Compound & Symmetry & Method & Remark & Energy of mixing from LaPtGa3 and LaRhGa3 in the I4mm structure [meV/atom] \\
\hline
La2RhPtGa6 & Amm2 & rev-vdW-DF2 & doubtful: it includes the strain energy of another functional's geometry & 1.206 \\